EAM (force field) run on Ni6Fe4CoPt [P1, no. 1] finished: shear sound speed (polycrystalline) = 2.346 km s⁻¹, θD from elastic constants = 350.6 K
DFT-PBEsol run on FeAu4 [I4/mmm] finished: shear sound speed (polycrystalline) = 1.443 km s⁻¹, θD from elastic constants = 193.1 K
PET-OMAD-S (machine-learned potential) run on La2Ir2AlGa2 [Cm, no. 8] finished: shear sound speed (polycrystalline) = 1.847 km s⁻¹, θD from elastic constants = 227.0 K
PET-OMat-S (machine-learned potential) run on RbSc5Te2Se6 [Cm, no. 8] finished: shear sound speed (polycrystalline) = 2.056 km s⁻¹, θD from elastic constants = 224.1 K
DFT-r2SCAN run on FeCo5Ga4 [P4/mmm] (remark: doubtful) finished: shear sound speed (polycrystalline) = 3.184 km s⁻¹, θD from elastic constants = 467.2 K
MACE-MPA-0 (machine-learned potential) run on La3YSn4 [Cm, no. 8] finished: shear sound speed (polycrystalline) = 2.007 km s⁻¹, θD from elastic constants = 211.8 K
PET-OMAD-S (machine-learned potential) run on Cu2HgSiTeS3 [Cm, no. 8] finished: shear sound speed (polycrystalline) = 2.087 km s⁻¹, θD from elastic constants = 254.1 K
DFT-PBEsol run on CsTaSBr4 [C2, no. 5] finished: shear sound speed (polycrystalline) = 1.098 km s⁻¹, θD from elastic constants = 114.0 K
PET-OMAD-S (machine-learned potential) run on Pt2AuCu3Pd2 [Fmmm] finished: shear sound speed (polycrystalline) = 1.910 km s⁻¹, θD from elastic constants = 266.8 K
DFT-PBEsol run on ordered Cs1.5Rb0.5PdH4 [P-4, no. 81] finished: shear sound speed (polycrystalline) = 1.202 km s⁻¹, θD from elastic constants = 142.1 K
DFT-PBEsol run on V2CoNiSi2 [R-3m, no. 166] finished: shear sound speed (polycrystalline) = 3.237 km s⁻¹, θD from elastic constants = 456.6 K
PET-OMat-S (machine-learned potential) run on Sr2Pb4TeSe5 [C2] finished: shear sound speed (polycrystalline) = 1.814 km s⁻¹, θD from elastic constants = 190.4 K
SevenNet-l3i5 (machine-learned potential) run on Sc8Ir2CuAu3In2 [Pm, no. 6] finished: shear sound speed (polycrystalline) = 1.473 km s⁻¹, θD from elastic constants = 183.9 K
MACE-MPA-0 (machine-learned potential) run on Ni5Cu3Au [Imm2, no. 44] finished: shear sound speed (polycrystalline) = 2.548 km s⁻¹, θD from elastic constants = 370.4 K
PET-OMat-S (machine-learned potential) run on Co2ZrTi2Ge4 [C2/m, no. 12] finished: shear sound speed (polycrystalline) = 2.906 km s⁻¹, θD from elastic constants = 389.3 K
Stillinger-Weber (force field) run on ordered Zn0.125Cd0.875Se0.125Te0.875 [Pmm2, no. 25] finished: shear sound speed (polycrystalline) = 1.900 km s⁻¹, θD from elastic constants = 198.3 K
DFT-PBEsol run on Mg3Zn3S5Se [Cm] finished: shear sound speed (polycrystalline) = 2.670 km s⁻¹, θD from elastic constants = 321.5 K
DFT-PBEsol run on Zr2NiPt [Pmc2_1, no. 26] finished: shear sound speed (polycrystalline) = 2.005 km s⁻¹, θD from elastic constants = 259.4 K
PET-OMAD-S (machine-learned potential) run on Cs3RbSr4Sb4 [I4mm] finished: shear sound speed (polycrystalline) = 1.267 km s⁻¹, θD from elastic constants = 118.2 K
DFT-PBEsol run on K2HSBr [P2_1/m, no. 11] finished: shear sound speed (polycrystalline) = 1.654 km s⁻¹, θD from elastic constants = 182.6 K
DFT-PBEsol run on Ba4Mo2S5O3 [C2/m, no. 12] finished: shear sound speed (polycrystalline) = 2.748 km s⁻¹, θD from elastic constants = 334.4 K
SevenNet-0+D3(BJ) (machine-learned potential) run on Sr2Ag2ZrSe2S3 [C2/m] finished: shear sound speed (polycrystalline) = 1.986 km s⁻¹, θD from elastic constants = 233.8 K
PET-OMat-S (machine-learned potential) run on ordered Mg2AgIn0.5Ga0.5S4 [Amm2, no. 38] finished: shear sound speed (polycrystalline) = 2.343 km s⁻¹, θD from elastic constants = 274.4 K
PET-OMat-S (machine-learned potential) run on TaV3Pd4 [I4mm] finished: shear sound speed (polycrystalline) = 1.793 km s⁻¹, θD from elastic constants = 245.4 K
DFT-PBEsol run on Ta4NiPt [I422, no. 97] finished: shear sound speed (polycrystalline) = 2.458 km s⁻¹, θD from elastic constants = 323.3 K
DFT-PBEsol run on BaMoFeP2 [I-4m2, no. 119] finished: shear sound speed (polycrystalline) = 2.564 km s⁻¹, θD from elastic constants = 317.8 K
DFT-PBEsol run on ordered Mg0.25Cd0.75S0.25Se0.75 [Cm, no. 8] finished: shear sound speed (polycrystalline) = 1.762 km s⁻¹, θD from elastic constants = 197.7 K
MACE-MPA-0 (machine-learned potential) run on V12CoPd3 [Fm-3, no. 202] finished: shear sound speed (polycrystalline) = 2.935 km s⁻¹, θD from elastic constants = 411.6 K
DFT-PBEsol run on Ca4Zn3Cu3Al2 [Pm, no. 6] finished: shear sound speed (polycrystalline) = 2.823 km s⁻¹, θD from elastic constants = 353.6 K
EAM (force field) run on Ta2Ti2Mo5 [Fmm2, no. 42] finished: shear sound speed (polycrystalline) = 2.906 km s⁻¹, θD from elastic constants = 380.6 K
PET-MAD-S 1.6 (machine-learned potential) run on Hf2TaRh3Zn6 [Cmm2, no. 35] finished: shear sound speed (polycrystalline) = 1.780 km s⁻¹, θD from elastic constants = 240.4 K
PET-MAD-S 1.6 (machine-learned potential) run on Mg3Y3Hg3TlIn2 [Imm2, no. 44] finished: shear sound speed (polycrystalline) = 1.327 km s⁻¹, θD from elastic constants = 155.5 K